Simulation summary

## InGaZnO₄ (amorphous), Ga atom (bonded to 6 O; to 5 O without the defect; 2.63 Å from the defect) at interstitial H (charge -1; as a hydroxyl; nearest metals Zn at 2.5 Å, Ga at 2.6 Å, Ga at 2.6 Å, Zn at 2.7 Å and In at 3.0 Å)
LAK on r2SCAN geometries results
remark: such values missed their lab check; a learned potential made the glass; it may ionize in a larger cell; metals trap two of the electrons, and in HSE06 such forms are almost never as stable as charge +1; includes a lasting rearrangement of the glass
nuclear quadrupole coupling constant C_Q of ⁷¹Ga: 16.7 MHz